Calculated properties

With vdW-DF2, we obtain for Co(CO)₃(NO) on a (2×2)-O overlayer at hcp hollows on Ru(0001), θ_O = 1/4 ML (adsorbed as the whole molecule, 0.99 per square nanometre) a closest bonding distance of adsorbate Co to surface Ru of 2.72 Å.